Computed values

crystal & symmetry & measured & functional & static relative permittivity \\
\hline
zinc selenide (ZnSe) & - & static permittivity = 9.1 (cubic, 300 K) & r²SCAN+rVV10 & 9 \\
sodium hexafluorotitanate (Na$_2$TiF$_6$) & P321 & - & r²SCAN+rVV10 & 6 \\